* MgLa<sub>2</sub>Al<sub>7</sub> (P-4m2), Cd atom occupying an Al lattice site (Cd<sub>Al</sub>) (site 1 of 5), 1 out of 28: optB88-vdW (remark: doubtful: it includes the strain energy of another functional's geometry) substitution energy 0.01 eV
* Sr<sub>2</sub>IrAuC (P4/mmm), Si atom occupying a C lattice site (Si<sub>C</sub>), 1 out of 6: HSE06 substitution energy 0.85 eV
* Pd<sub>2</sub>InS<sub>3</sub> (P-3m1), Sn atom occupying an In lattice site (Sn<sub>In</sub>), 1 out of 6: PBEsol substitution energy 0.24 eV
* Y<sub>6</sub>NiIn<sub>2</sub> (P-62m), Lu atom occupying an Y lattice site (Lu<sub>Y</sub>) (14-fold site), 1 out of 18: HSE06 substitution energy -0.01 eV
* D022 NbPd3 (I4/mmm), Ca substituting for Nb, 1 in 9: r2SCAN substitution energy -0.32 eV
* CdHg2ZnTe4 (P-42m), Sb substituting for Zn, 1 in 4: PBEsol (remark: doubtful) substitution energy 1.90 eV
* Zr3Ir4 (R-3), Au substituting for Ir (14-fold site), 1 in 16: MACE-MPA-0 (machine-learned potential) substitution energy -0.09 eV
* WPt<sub>6</sub>Ag (P4/mmm), Li atom occupying an Ag lattice site (Li<sub>Ag</sub>), 1 out of 4: MACE-MPA-0 (machine-learned potential) substitution energy -1.47 eV
* Y<sub>5</sub>Zn<sub>2</sub>Bi (I4/mcm), Li atom occupying a Zn lattice site (Li<sub>Zn</sub>), 1 out of 8: r²SCAN+SOC (remark: doubtful: it includes the strain energy of another functional's geometry) substitution energy 1.39 eV
* magnesium oxide (Fm-3m), Cr atom occupying a Mg lattice site (Cr<sub>Mg</sub>), 1 out of 27: GAM substitution energy 2.69 eV
* CdZn<sub>2</sub>Se<sub>3</sub> (I-4m2), Ag atom occupying a Cd lattice site (Ag<sub>Cd</sub>), 1 out of 5: SevenNet-0+D3(BJ) (machine-learned potential) substitution energy 1.21 eV
* NbCu<sub>2</sub> (P6/mmm), Mo atom occupying a Nb lattice site (Mo<sub>Nb</sub>), 1 out of 12: PET-MAD-S 1.6 (machine-learned potential) substitution energy 0.75 eV
* In3P2Sb (Cm), Ga substituting for In (site 1 of 6), 1 in 18: PBEsol substitution energy 0.00 eV
* Sr<sub>2</sub>Pd<sub>3</sub>AuGa<sub>4</sub> (P-4m2), Cd atom occupying a Ga lattice site (Cd<sub>Ga</sub>) (site 1 of 3), 1 out of 16: r2SCAN substitution energy 0.45 eV
* 4Hb-tantalum diselenide, Br atom occupying a Se lattice site (Br<sub>Se</sub>) (site 2 of 2), 1 out of 32: r²SCAN+D3(BJ) (remark: doubtful: the cells may differ in a second way, such as a distortion that only some of them made, so their differences needn't come from the stated change) substitution energy -0.57 eV
* Ta<sub>2</sub>V<sub>3</sub>Mo (R-3m), Nb atom occupying a vanadium lattice site (Nb<sub>V</sub>), 1 out of 12: HSE06 substitution energy 0.61 eV
* ZnN<sub>6</sub> (P1), C atom occupying a N lattice site (C<sub>N</sub>) (site 5 of 8), 1 out of 24: PBEsol (remark: doubtful: it relaxed to a cell whose proportions differ from the given one's by over 8%) substitution energy 2.46 eV
* silica (P1), vanadium atom occupying a Si lattice site (site 2 of 4), 1 out of 16: MS-B86bl (remark: doubtful: it includes the strain energy of another functional's geometry) substitution energy 1.97 eV
* MnPt<sub>2</sub>Se<sub>6</sub>, As atom occupying a Se lattice site (As<sub>Se</sub>) (next to 1 Mn and 2 Pt) in a sheet, 1 out of 18: HSE06 (remark: doubtful: it includes the strain energy of another functional's geometry) substitution energy 1.19 eV
* GeBi<sub>4</sub>Te<sub>7</sub> (P-3m1), Se atom occupying a Te lattice site (Se<sub>Te</sub>) (site 3 of 4), 1 out of 21: optB88-vdW (remark: doubtful: it includes the strain energy of another functional's geometry) substitution energy -0.15 eV
* MnCo<sub>2</sub>Al (P4/mmm), Cd atom occupying an Al lattice site (Cd<sub>Al</sub>), 1 out of 8: HSE06 (remark: doubtful: it includes the strain energy of another functional's geometry) substitution energy 0.85 eV
* L12 TiPd<sub>3</sub>, As atom occupying a Pd lattice site (As<sub>Pd</sub>), 1 out of 24: N12 substitution energy 1.38 eV
* Ag<sub>6</sub>GeSO<sub>8</sub> (I4<sub>1</sub>/amd), Mg atom occupying an Ag lattice site (Mg<sub>Ag</sub>) (4-fold site), 1 out of 12: PBEsol substitution energy -3.96 eV
* Cu2HgSnTe4 (I-42m), Pb substituting for Sn, 1 in 4: PBEsol substitution energy 0.41 eV